Sr₂ScLaIr [P4/mmm] by HISS → min. optical phonon freq. at Γ (imag. as negative) 56.71 cm-1
ordered BeZnS₁.₇₅Se₀.₂₅ [P3m1] by r2SCAN → min. optical phonon freq. at Γ (imag. as negative) 41.06 cm-1, κ_l,avg (300 K) 20.59 W/(m·K), in-plane (⊥ c) lattice thermal conductivity at 300 K 23.69 W/(m·K), lattice contribution to the c-axis thermal conductivity at 300 K 14.41 W/(m·K), average lattice thermal conductivity of the isotopically pure crystal at 300 K 22.24 W/(m·K)
Al₂TeSe₄ [I4/m], at 0.5 GPa by PBEsol → min. optical phonon freq. at Γ (imag. as negative) 93.77 cm-1, κ_l,avg (300 K) 4.509 W/(m·K), in-plane (⊥ c) lattice thermal conductivity at 300 K 3.926 W/(m·K), lattice contribution to the c-axis thermal conductivity at 300 K 5.673 W/(m·K), average lattice thermal conductivity of the isotopically pure crystal at 300 K 4.635 W/(m·K)
ordered InAs₀.₅Sb₀.₅ [R3m] by r2SCAN → min. optical phonon freq. at Γ (imag. as negative) 30.10 cm-1